Computed values

[r2SCAN] rhombohedral Ag2SrSnCl6 (space group R3, rhombohedral): average electronic part of the relative permittivity = 3.596, static refractive index n(0) averaged over directions = 1.896, extraordinary minus ordinary refractive index = -0.040